vacant O site near the boundary between Al$_{2}$O$_{3}$ and Al$_{0.25}$Ga$_{0.75}$N(0001), 4.8 Å into the amorphous Al2O3 from interface 1, the Ga face, (0001), of Al0.25Ga0.75N against Al2O3, total charge +1, reaction: H in the O vacancy → the vacancy + H on a nearby anion by HISS + transition-state theory with a kT/h prefactor (remark: one path at one site in one model; not checked against measurements) → log10 of the ZPE-corrected forward rate constant in s⁻¹ at 125 °C -20.5, log10 of the ZPE-corrected forward rate constant in s⁻¹ at 400 °C -6.6, decadic logarithm of the ZPVE-corrected rate constant of the reverse reaction in s⁻¹ at 125 °C 4.8, decadic logarithm of the ZPVE-corrected rate constant of the reverse reaction in s⁻¹ at 400 °C 8.4
antipolar Pbca phase of HfO$_{2}$ with Ga and Nb substituted on 12.5% and 12.5% of the cation sites, respectively, zero external stress, random alloy modelled by one Hf$_{24}$Ga$_{4}$Nb$_{4}$O$_{64}$ SQS by r2SCAN+rVV10 (remark: not checked against measurements) → smallest of the three pseudocubic lattice parameters 4.944 Å, b$_{pc}$ (a$_{pc}$ ≤ b$_{pc}$ ≤ c$_{pc}$) 5.012 Å, length of the longest pseudocubic cell edge 5.169 Å
glassy AlN, one Ne atom by r2SCAN+rVV10 (remark: not checked against measurements; a learned potential made the glass; in some cells counted from a lower form of the glass) → solution energy E$_{sol}$ at the lowest-energy site (gas-phase reference, negative = bound, median over 5 simulation cells) 1.03 eV, solution energy E$_{sol}$ including ZPE at the lowest-energy site (vs. the free gas, negative = bound, median of 5 cells) 1.08 eV
hexagonal germanium (Ge) (space group P6$_{3}$/mmc, hexagonal), (0001) I2 intrinsic stacking fault, spacing between periodic images d = 53 Å by DFT-r2SCAN (remark: not checked against measurements; a shift away from the gap comes only from the repetition) → computed band-gap shrinkage -0.024 eV, ΔE$_{VBM}$ (E$_{VBM}$ minus that of the perfect crystal) -0.017 eV, conduction band minimum relative to that of the pristine bulk 0.007 eV
HfZrO4 (space group Pc), interstitial Ge, an ordered alloy, in the lowest form on its migration path by DFT-HSE06 (remark: a rival form or path lies close; not checked against measurements) → charge-state +4 relaxation volume, Fermi level pinned to the valence band edge 23.5 Å3, V$_{rel}$ (q = +4, E$_{F}$ = CBM) 30.5 Å3
AlN (wurtzite, overall cation-site occupancy: Mg 12.5%, Zr 12.5%, dopants only in every other basal plane), Al$_{36}$Mg$_{6}$Zr$_{6}$N$_{48}$ supercell, zero stress by r2SCAN+rVV10 → effective number of nearest neighbors of Al 3.9, mean interatomic distance from Al to its bonded neighbors 1.905 Å, effective number of nearest neighbors of Mg 3.9, mean interatomic distance from Mg to its bonded neighbors 2.026 Å, effective number of nearest neighbors of Zr 3.9, mean interatomic distance from Zr to its bonded neighbors 2.046 Å
acid dissociation equilibrium C$_{2}$H$_{4}$O$_{2}$ ⇌ H⁺ + C$_{2}$H$_{3}$O$_{2}$⁻ in aqueous solution, ligand, in any protonation state: acetate by PBE0-D3(BJ)/SMD//B3LYP-D4 with no outer waters and a literature proton hydration energy (remark: the same calculation in ωB97M-V/SMD missed its lab check; the method's mean absolute error on like measurements is 3.8 log units) → acid ionization constant (pK_a) at 25 °C 8.9
decomposition of the PH adsorbate to H and P adatoms on silicon-terminated Mo$_{3}$Si(110) by rev-vdW-DF2 (remark: this method missed its lab check) → activation energy from the adsorbed reactant 0.19 eV
F atom transfer from adsorbed CH$_{3}$F to the Si-terminated TaSi$_{2}$(10$\bar{1}$2) surface, leaving CH$_{3}$* by harmonic transition-state theory on rev-vdW-DF2 (remark: this method missed its lab check on barriers) → log10(k$_{f}$/s⁻¹) at 200 °C 4.9, log10(k$_{f}$/s⁻¹) at 300 °C 6.1, log10(k$_{f}$/s⁻¹) at 400 °C 7.1, common logarithm of the rate constant of the back reaction in s⁻¹ per site, at 300 °C and unit coverages -10.2, log₁₀ of the surface reaction probability per collision from the gas phase at 300 °C -6.1
non-crystalline InGaZnO$_{4}$, O atom (bonded to 3 In and 1 Ga at 1.99 to 2.19 Å), undefected host, quenched structure no. 6 by DFT-r2SCAN (remark: such values missed their lab check; a learned potential made the glass) → C_Q(¹⁷O) -2.51 MHz, electric field gradient asymmetry parameter 0.76
cubic tungsten (W) (space group Im$\bar{3}$m, cubic), shear plane (112), shear direction [$\bar{1}$$\bar{1}$1], constant isotropic confining pressure 8 GPa, all other stresses relaxed, stress and strain zeroed after pressurization by DFT-r2SCAN → relative volume change at 19.2% shear strain 1.2 %, relative volume change at 21% shear strain 1.3 %
gaseous GeCl3(OAc), name: (acetato)trichlorogermane by ωB97X-D3(BJ) → length of the shortest bond between central Ge and ligand Cl 2.103 Å, longest center-to-ligand Ge–Cl distance 2.111 Å, length of the shortest bond between central Ge and ligand O 1.790 Å, longest center-to-ligand Ge–O distance 2.779 Å, smallest chlorine–germanium–chlorine angle 109 deg, largest angle subtended at Ge by two Cl atoms 112 deg
reaction HI* → H* + I* on Al-terminated θ-CuAl2(001) precovered with 13.7 O per nm², slab area 1.46 × 10⁻¹⁴ cm² per cell by RPBE//rev-vdW-DF2 (remark: the surface itself rearranges; the layer rearranges into a lower form than its reference; the layer has a lower arrangement that the search missed; the barrier may be far too high, as the path may not begin at the reactant's lowest pose; the saddle has no imaginary mode on a rigid slab; counts from the reactant's rearranged layer; the top may be too high, as its layer is in a higher form than the reactant's; may include a further rebuilding of the surface; the saddle is mainly another motion than the bond's breaking) → E$_{a}$,rev (from separately adsorbed products) 3.98 eV
gas-phase dissociation Ga(CH2Ph)Cl2⁻ → Ga(CH2Ph)Cl + Cl⁻ by ωB97M-V//ωB97X-D3(BJ) (remark: not checked against measurements) → energy of dissociation at 0 K 2.10 eV
bond scission of adsorbed SiF$_{2}$N(CH$_{3}$)$_{2}$ that gives N(CH$_{3}$)$_{2}$* and SiF$_{2}$* on the Si-terminated (111) surface of CoSi$_{2}$ by rev-vdW-DF2 (remark: not checked against measurements) → reaction energy E$_{rxn}$, non-interacting separate adsorbates 0.58 eV
alpha-Al2O3 (space group R-3c), Sb on Al's site, charge -3, spin 1/2, about C1 symmetry, nucleus: Al with 6 O at 1.82 to 1.99 Å, 4.65 Å from the atom with the most spin by r2SCAN on HSE06 geometries (remark: this charge is never the stable one) → ²⁷Al nuclear quadrupole coupling constant (NQCC) -3.99 MHz, Voronoi spin population of the atom 0.008 electrons
a-SiO$_{2}$ with 4.1 Si-CH$_{3}$ groups/nm², etch step (*O)3Si(CH3) + HF(g) + HF(g) → (*O)2SiF(CH3) + *OH + HF(g) (HF breaking the Si-O back bond, with a second HF as the proton's relay), Si site with initial Si-O bond lengths of 1.61, 1.64 and 1.66 Å and Si-C of 1.84 Å, cleavage of the 1.66 Å bond, 1.45 nm² surface cell by transition-state theory on RPBE//r2SCAN+rVV10 (remark: r2SCAN+rVV10 missed its lab check on barriers; may include the release of crowding strain; one patch of a glass that a learned potential made; one site of one small amorphous model) → decadic logarithm of the barrier-crossing rate constant in s⁻¹ from the adsorbed state at 25 °C -9.0, decadic logarithm of the barrier-crossing rate constant in s⁻¹ from the adsorbed state at 250 °C -0.6, decadic logarithm of the barrier-crossing rate constant in s⁻¹ from the adsorbed state at 600 °C 3.9
H_i in a-In-Ga-Zn-O (In:Ga:Zn = 2:1:3), mean of 5 sites, hydroxyl O bonded to 1 In + 2 Zn, E$_{F}$ = E$_{CBM}$, relative to ½H$_{2}$ by DFT-HSE06 (remark: a learned potential made the glass; not checked against measurements) → formation energy in charge state +1 -0.91 eV
[SnF(OH)(H$_{2}$O)$_{2}$]⁰(aq), see-saw coordination, S = 0 state by ωB97M-V/SMD//B3LYP-D4 with no outer waters → highest occupied MO energy -9.138 eV, LUMO eigenvalue (state may have diffuse character) 0.808 eV, ΔE$_{solv}$ (continuum model) -121.7 kJ mol⁻¹, electric dipole moment 8.21 D
antipolar Pbca-HfO$_{2}$ with 12.5% of the host cations replaced by ytterbium and 3.12% of the oxygen sites left vacant to compensate, zero external stress, random alloy modelled by one Hf$_{28}$Yb$_{4}$O$_{62}$ SQS by DFT-r2SCAN (remark: not checked against measurements) → relative energy (polar Pca2_1 phase = 0) -3.8 meV per formula unit
bare RuAl(110), C atom (in C8H12Pt; bonded to 3 H and C) of reacted Pt(MeCp)Me3 (split into C8H12Pt (on Al and Ru), CH3 (on Al and Ru) and H (on Ru)), coverage 1.00 per nm² by r2SCAN ΔSCF on r2SCAN+rVV10 geometries (remark: its lab check passed, but had no case like this; other products may be lower) → C 1s core-level binding energy relative to E$_{F}$ (calibrated against one experimental peak) 284.55 eV
the gas-phase reaction ScCl3(SMe2) → ScCl3 + Me2S by ωB97M-V//PBE0-D3(BJ) (remark: not checked against measurements) → BDE at 298 K 127.8 kJ mol⁻¹, Gibbs free energy change of the reaction at 298 K and 1 bar 83 kJ mol⁻¹, Gibbs free energy change of the reaction at 500 K and 1 bar 50 kJ mol⁻¹, Gibbs free energy change of the reaction at 700 K and 1 bar 18 kJ mol⁻¹
zincblende GeSi, Si-site B, ordered approximant, net defect charge -1 e, 1×10²⁶ defects/m³, e-ph scattering omitted by HSE06 (partly with r2SCAN force constants) + T-matrix and Boltzmann transport (remark: the same calculation in r2SCAN missed its lab check on dopants that give free carriers; the real, disordered material conducts heat much less well) → mean rate of pure mass-difference scattering of phonons by defects at 0.5 THz 0.00053 ns⁻¹, mean rate of pure mass-difference scattering of phonons by defects at 1 THz 0.0087 ns⁻¹, mean rate of pure mass-difference scattering of phonons by defects at 1.5 THz 0.047 ns⁻¹, mean rate of pure mass-difference scattering of phonons by defects at 2 THz 0.18 ns⁻¹, mean rate of pure mass-difference scattering of phonons by defects at 3 THz 2.0 ns⁻¹, mean rate of pure mass-difference scattering of phonons by defects at 4 THz 3.4 ns⁻¹
perovskite SrTiO3, (111) film clamped to the lattice of SrVO3, space group P-1 by DD-PBE0 on r2SCAN+rVV10 geometries (remark: not checked against measurements) → computed band gap E$_{g}$ 3.40 eV